{"compound": "MgCp2 adsorbed on α-quartz SiO2(0001) with 9.7 geminal silanols per nm²", "system": "coverage 0.70 per nm², intact", "method": "r2SCAN+rVV10", "surface deformation energy [eV]": 0.01, "deformation energy of the adsorbate [eV]": 0.05, "adsorbate-surface interaction energy E_int at the adsorbed geometry [eV]": -0.57, "change in nonlocal dispersion energy on adsorption [eV]": -0.40}